Calculations on GaIn2Cu3Se6 in C2, #5 with HSE06 yield a calculated Eg^dir of 0.99 eV and a calculated band gap including spin-orbit coupling of 0.91 eV.

With LDA, we obtain for Hf7Li8N12 in C2/m, #12 an enthalpy of formation of -1.62 eV/atom.

With rev-vdW-DF2, we obtain for La3GeTe2 in P-3m1 an atomic volume of 32.6 Å3/atom.

With r²SCAN, we obtain for the (001) face of AuW2Ti in P4/nmm, #129 (remark: on (001), O next to Au, H to Au and Ti) a r²SCAN barrier height ΔE‡ for dissociating adsorbed H2O of 1.52 eV, a r²SCAN barrier height Eb for dissociative chemisorption of gaseous H2O of 1.29 eV, an EFS(H2O dissociation, adjacent fragments, r²SCAN) of 0.52 eV and a H2O dissociation TS energy (r2SCAN) of 1.29 eV.

Calculations on the (0001) face of ordered Mg0.75Zn0.25O in P63/mmc, #194 with r2SCAN+rVV10 yield a surface formation energy of 1.01 J/m².

Calculations on the (120) face of ZnCuTi2Si2 in Pmn21, #31 with r²SCAN yield a surface formation energy of 1.52 J/m².

Calculations on Y2CaTe4 in R-3m, #166 with HSE06 yield a calculated energy gap of 1.70 eV.

Calculations on Zn2SrO3 in Immm, #71 with HSE06 yield a calculated energy gap of 2.98 eV.

With r²SCAN, we obtain for GaAuZr3 in Pmc21, #26 a modulus of elasticity in shear of 34 GPa and an elastic modulus (E) of 93 GPa.

Calculations on the (001) surface of Sc4Se5 in I4/m with r²SCAN yield an adsorption energy of intact H2 (r²SCAN) of -0.16 eV.

With r2SCAN+rVV10, we obtain for calcium ferrite-type CaAl2O4 in Pnma, #62 an enthalpy of formation of -3.38 eV/atom. Experiment gives CaAl2O4 (amorphous) a formation enthalpy of -545 kcal/mol (298 K, glass).

With HSE06, we obtain for ThSr2Si4O12 in P4/nbm, #125 a calculated energy gap of 6.41 eV.

With r²SCAN, we obtain for Mn2Pt2SbSe in P-4m2 an atomic volume of 19.6 Å3/atom.

Calculations on AlTc2Ge3 in Amm2, #38 with r²SCAN yield a magnetic moment of 0.00 μB per atom.

Calculations on Ta3Fe2Ru2 in I4/mmm with r²SCAN (remark: the magnetic order is undecided) yield a magnetic moment of 0.52 μB per atom.

With HSE06, we obtain for strontium metatantalate (SrTa2O6) in P-31m, #162 an enthalpy of formation of -3.11 eV/atom.

With GGA-PBEsol, we obtain for PbGa3CdNi4 in P4/nmm, #129 a bulk modulus of 114 GPa.

With r²SCAN, we obtain for DyBa2SbO6 in Fm-3m, #225 a modulus of elasticity in shear of 88 GPa and an elastic modulus (E) of 220 GPa.

Calculations on cesium cyanate (CsOCN) in Ima2, #46 with r²SCAN yield a magnetic moment of 0.00 μB per atom.

With r2SCAN+U, we obtain for the (103) face of nickel rhodite (NiRh2O4) in Imma, #74 (on: cation) (remark: with the H2O split) a H2O adsorption energy (ΔE_ads) at a cationic metal or metalloid center of -1.38 eV and an adsorption energy difference (H2O minus NH3) at a metal or metalloid cation site of 0.49 eV.

With r2SCAN+rVV10, we obtain for LiGeO2F in Pnma, #62 an atomic volume of 9.1 Å3/atom.

Calculations on the (110) surface of Heusler Cu2TiIn in Fm-3m with r²SCAN (remark: on (110), nearest to Ti) yield a r²SCAN barrier height ΔE‡ for dissociating adsorbed H2 of 0.33 eV and a H2 dissociation TS energy (r2SCAN) of -0.13 eV.

Calculations on Ta15Au2Li7O44 in P1, #1 with r2SCANh yield an atomic volume of 11.9 Å3/atom.

Calculations on OsRe16WAs42 in Cm, #8 with r2SCAN+rVV10 yield a crystal density of 10.66 g/cm^3, a formation energy with respect to competing phases of 16 meV per atom, an atomization energy per atom of 4.61 eV/atom and a total density of states (TDOS) at EF of 0.19 per eV per atom.

Calculations on the (110) face of Ti6C2N in P42/mnm, #136 with r²SCAN yield a surface formation energy of 2.64 J/m².

With r²SCAN, we obtain for RbGa3O5 in P212121 a bulk modulus of 95 GPa.

With r²SCAN, we obtain for Ti4Li2N5 in P-3m1, #164 a magnetic moment of 0.00 μB per atom.

Calculations on the (1-10) face of SnPbK2IBrCl4 in P-1, #2 with r2SCAN+rVV10 yield a surface formation energy of 0.23 J/m².

With r²SCAN, we obtain for the (011) surface of K2(NO2)(NO3) in Pmn21 a surface formation energy of 0.19 J/m².

With a calculation of Ce³⁺'s light (r2SCAN+U ΔSCF and a learned potential's force constants), we obtain for Al4La4BaLi10SiO20 in Cm, #8 (site: La1) a bandwidth of each component of the Ce³⁺ emission doublet at 300 K of 223 meV.

Calculations on CoMn in Cmmm, #65 with r²SCAN yield a crystal density of 7.73 g/cm^3, a formation energy with respect to competing phases of 50 meV per atom, an atomization energy per atom of 4.12 eV/atom and a total density of states (TDOS) at EF of 0.44 per eV per atom.

With r2SCAN+rVV10, we obtain for Ga18Se17 in C2/m a crystal density of 4.99 g/cm^3, a formation energy with respect to competing phases of 50 meV per atom and an atomization energy per atom of 3.48 eV/atom.